At the DFT (r2SCAN) level, a Ga atom (bonded to 6 O; 2.58 Å from the defect) at interstitial H (charge -1; as a hydroxyl; nearest metals Ga at 2.3 Å, Ga at 2.6 Å, In at 2.7 Å, Ga at 2.8 Å and Ga at 3.1 Å) in a-InGaO (In:Ga = 1:5) (remark: not checked against measurements; a learned potential made the glass; metals trap two of the electrons, and in HSE06 such forms are almost never as stable as charge +1; without the cell's charged background, about 0.2 eV higher per unit of positive charge; with the core hole its sign may differ) shows an initial-state Ga 1s binding-energy shift (relative to its element's mean in the defect-free film) of -0.58 eV and an initial-state Ga 1s binding-energy shift (relative to the same atom without the defect) of 0.10 eV.